Calculated properties

Formula & Space group & Method & Remark & Density [g/cm³] & measured \\
\hline
intermetallic Sc5Co2Sn & I4/mcm & r²SCAN & - & 4.68 & - \\
Ag2AsKO4 & I-42m & r²SCAN & - & 5.35 & - \\
Sr3LaIr8 & R3m & r²SCAN & - & 14.1 & - \\
Ba2RhPt & R3m & r²SCAN+rVV10 & - & 6.55 & - \\
intermetallic YMgZr2Ir4 & R-3m & r²SCAN & - & 12.5 & - \\
Sr6In5 & Immm & r²SCAN & - & 4.57 & - \\
Ag3Ti3S8 & R-3m & r²SCAN & elastically unstable & 4.27 & - \\
intermetallic Ti6Nb5Au & Immm & r²SCAN & - & 7.62 & - \\
CuScSeSnTe2 & Cmcm & r²SCAN & - & 6.26 & - \\
Au5Al & C2/m & r²SCAN & - & 16.4 & - \\
Ba2SmOsO6 & Fm-3m & r²SCAN & - & 7.77 & - \\
strontium silver fluoride SrAg3F12 & R-3c & r²SCAN & elastically unstable & 4.87 & - \\
Y3Co4Ge13 & Pm-3n & r²SCAN & - & 7.23 & - \\
zinc indium selenide Zn4InSe5 & R3m & r²SCAN+rVV10 & - & 5.28 & - \\
V2NiSi & P4/mmm & r²SCAN & elastically unstable & 6.43 & - \\
calcium gold silicide Ca3Au7Si4 & Imm2 & r²SCAN & - & 10.1 & - \\
intermetallic Sr2Au3InSn4 & P-4m2 & r²SCAN & - & 8.73 & - \\
intermetallic Ag7Zn2In2 & Imm2 & r²SCAN & - & 9.30 & - \\
SRO (SrRuO3) & P63mc & r²SCAN & elastically unstable & 5.74 & SrRuO3 (orthorhombic, Pnma): density = 6.484 g/cm³ \\
Ca2O5S & C2/m & r²SCAN & - & 2.93 & - \\
indium iridium oxide InIrO4 & P2/c & r²SCAN & - & 8.72 & - \\
Ce2Fe2O3S2 & I4/mmm & r²SCAN & - & 6.05 & - \\
Cr2Ni3O24P6Ti & R3 & r²SCAN+U & - & 3.56 & - \\
Bi2TiO5 & Cmcm & r²SCAN & - & 7.15 & - \\